Simulation summary

r2SCAN+rVV10 predicts that FeZr6Cl14 (Cmce) (at 600 K) has a third-order anharmonic force in classically sampled thermal configurations as a percent of the harmonic force of 24, a percent of heat-carrying phonon scattering due to four-phonon processes of 17 and a coherences' conductivity κC as a percentage of total lattice thermal conductivity of 24.
r2SCAN and r2SCAN+rVV10 predicts that ZnTe (P63mc) (remark: signs depend on the cell's orientation) has an optical-phonon contribution to the Pockels tensor element r33 of -0.16 pm/V, an optical-phonon contribution to the Pockels tensor element r13 of 0.12 pm/V and an optical-phonon contribution to the Pockels tensor element r51 of 0.10 pm/V.
r2SCAN+SOC gives p-type conduction in Li2O2 (P-6m2) a Seebeck coefficient at room temperature and a carrier concentration of 1e+18 cm⁻³ of 682 μV/K, a Seebeck coefficient at room temperature and a carrier concentration of 1e+19 cm⁻³ of 484 μV/K, a Seebeck coefficient at room temperature and a carrier concentration of 1e+20 cm⁻³ of 291 μV/K and a Seebeck coefficient at room temperature and a carrier concentration of 1e+21 cm⁻³ of 121 μV/K.
r2SCAN+SOC gives mobile electrons in KB21H18 (C2) a Seebeck coefficient at 900 K and a carrier concentration of 1e+18 cm⁻³ of -761 μV/K, a Seebeck coefficient at 900 K and a carrier concentration of 1e+19 cm⁻³ of -563 μV/K, a Seebeck coefficient at 900 K and a carrier concentration of 1e+20 cm⁻³ of -364 μV/K and a Seebeck coefficient at 900 K and a carrier concentration of 1e+21 cm⁻³ of -163 μV/K.